When rhombohedral CaY2SnO6 (space group R3) ((10-10)-plane biaxial strain: +4.5%, cell clamped out of plane) is calculated with MACE-MPA-0 (machine-learned potential), the strain energy is 44.53 meV atom⁻¹ and the half-trace of the in-plane stress tensor (compression negative) is 10.01 GPa.
When Hf2Ti2CN (space group Pm) is calculated with DFT-LDA, the E_f is -1.11 eV/atom.